Simulation summary

Pd2P2O7 (palladium pyrophosphate) in No. 15, (100) surface | r²SCAN | surface energy γ: 0.74 J/m²
CdPb3Te4 in No. 221 | r2SCAN+rVV10 | ΔEf: -0.44 eV atom⁻¹
LiLa3Ti2O9 in P21/c | HSE | average volume per atom: 12.2 A^3/atom
CdSbAs in I212121, temperature: 300 | Boltzmann equation in r2SCAN+rVV10 | r2SCAN BTE lattice thermal conductivity at 300 K, averaged over x, y and z: 2.58 W/(m K) | r2SCAN BTE phonon thermal conductivity κph in the direction of poorest heat conduction at 300 K: 1.82 W/(m K) | anisotropy factor κ_lat(max)/κ_lat(min) at T = 300 K from the BTE with the r2SCAN meta-GGA: 1.89 | average phonon linewidth-to-frequency ratio at 300 K from the Boltzmann transport equation with r2SCAN: 2.60 % | relative coherence contribution to the lattice thermal conductivity at 300 K (BTE, r2SCAN): 3.00 %
AgHfIr2Mg2 in No. 123 | r²SCAN | lowest principal value of ρe-ph at 300 K from the r2SCAN functional: 4.91 μΩ-cm | resistivity anisotropy ρ_max/ρ_min (r2SCAN): 3.10 | electrical resistivity due to phonon scattering at 77 K, calculated with Ziman's formula and the r2SCAN functional: 1.63 μΩ-cm | temperature coefficient of resistivity (TCR) due to electron-phonon scattering at 300 K, calculated with r2SCAN: 0.357 % per K | Drude momentum relaxation time at T = 300 K calculated with r²SCAN: 23.3 fs | ħω_p (r²SCAN): 4.84 eV
Sb2Zn(103) surface in No. 122 | r2SCAN+rVV10 | work function: 5.01 eV
Zr2NbBeB5 in Amm2 | r²SCAN | theoretical energy band gap: 0.00 eV
Li2BeF4 in Cmcm | r²SCAN | optical permittivity ε_opt: 1.92 | lowest optic-mode frequency ω_opt,min: 103 cm^-1 | highest Γ-point phonon frequency including LO–TO splitting: 973 cm^-1 | Pekar factor 1/ε∞ − 1/ε_0: 0.392
Ag3KP2Rb2 in No. 166 | r2SCAN+rVV10 | average volume per atom: 27.5 A^3/atom
CrRhF6 in P312, temperature: 300 | Boltzmann equation in the hybrid HSE06 | phonon ⟨Γ/ω⟩ at 300 K (HSE06, BTE): 1.07 % | HSE06 BTE fraction of phonon thermal conductivity arising from intermode tunneling at 300 K: 1.01 %
LiNbO3-type FeInO3 in R3c | r2SCAN+U | theoretical energy band gap: 2.67 eV
K3S3SeTa in No. 161 | r2SCAN, of the electrons alone, at long wavelengths | optical birefringence: 0.031 | refractive index (RI): 1.917